formula	space group	system	functional	result
IrIn	C2/m, No. 12	-	DFT (LDA)	average DOS within approximately ±0.2 eV of the Fermi level 0.647 states/eV per atom
Fe2Ga3	P-3m1	(0001) surface, 19.5 Å film	HSEsol	average DOS within approximately ±0.2 eV of the Fermi level 0.285 states/eV per atom; spin polarisation of the electronic states near the Fermi level -17.31 %; highest spin moment of any atom 3.032 μB
NiTi	P21/m	(001) surface, 13.9 Å film	WC	average DOS within approximately ±0.2 eV of the Fermi level 0.797 states/eV per atom
(0 0 1)-oriented rock-salt gallium monotelluride surface	Fm3̄m, No. 225	8.7 Å film	DFT-PBEsol	average DOS within approximately ±0.2 eV of the Fermi level 0.399 states/eV per atom
(0 0 1)-oriented ScBN₂ surface	C2/m, No. 12	4.9 Å film	DFT-PBEsol	average DOS within approximately ±0.2 eV of the Fermi level 0.150 states/eV per atom
NiAs-type palladium monotelluride	-	-	DFT-PBEsol	average DOS within approximately ±0.2 eV of the Fermi level 0.516 states/eV per atom; mean Fermi velocity ⟨vF⟩ 5.852 10⁵ m/s
TiZnBi	-	(001) film, about 14 Å thick ({001} on the underlying tetragonal axes), with As for the outermost Bi	DFT-r2SCAN	average DOS within approximately ±0.2 eV of the Fermi level 0.549 states/eV per atom
LaYCu2	Fm-3m	-	DFT-HSE06	average DOS within approximately ±0.2 eV of the Fermi level 0.598 states/eV per atom; mean Fermi velocity ⟨vF⟩ 4.874 10⁵ m/s